Simulation summary

Calculations on Si substituting for Te in MgTe (space group F-43m) (1 in 16) with r2SCAN+D3(BJ) yield a net spin moment of the cell of 2 μB and a largest spin moment on one atom of 0.755 μB.